With GGA-PBEsol, we obtain for the (1 0 0) surface of orthorhombic CoFeMn [No. 42] (4.1 Å thick layer) a mean distance to the closest neighbouring atom of 2.365 Å, a slab thickness between the outermost nuclei of 2.913 Å and a minimum atomic pair distance r_min of 2.328 Å.
With r2SCAN meta-GGA, we obtain for tetragonal Pt3PdSiGe3 [No. 107] a D(E) averaged from about 0.4 eV below to about 0.4 eV above E_F of 0.197 states/eV per atom and a ΔH_mix relative to Pd4SiGe3 (I4mm) and Pt4SiGe3 (I4mm) of -1.514 meV per atom.
With GGA-PBE, we obtain for the (0 0 1) surface of orthorhombic GaAu [No. 62] (12.9 Å thick layer) an E_surf of 0.79 J m-2.
With DFT-LDA, we obtain for a neutral interstitial hydrogen atom in cubic aluminium nitride [No. 216] (supercell of 54 atoms) (remark: doubtful) a cell spin magnetic moment of 0.094 μB and a maximum spin magnetic moment on a single atom of 0.003 μB.
Calculations on the (1 0 0) surface of monoclinic NiPdSi2 [No. 4] (4.5 Å thick layer) with GGA-PBE (remark: doubtful) yield an electron work function of 4.83 eV.
Calculations on the (1 0 0) surface of monoclinic AlInO3 [No. 12] (12.6 Å thick layer) with PBE+D3(BJ) (remark: doubtful: it includes the strain energy of another functional's geometry) yield an E_surf of 0.67 J m-2.
Calculations on the (1 0 0) surface of tetragonal LiZr [No. 129] (6.0 Å thick layer) with DFT-LDA (remark: doubtful: it includes the strain energy of another functional's geometry) yield an E_surf of 1.28 J m-2.
Calculations on a neutral nitrogen monovacancy (next to 3 Mo and 3 W) in trigonal ordered W0.25Mo0.75N [No. 164] (supercell of 32 atoms) with WC yield a D(E) averaged from about 0.4 eV below to about 0.4 eV above E_F of 0.410 states/eV per atom.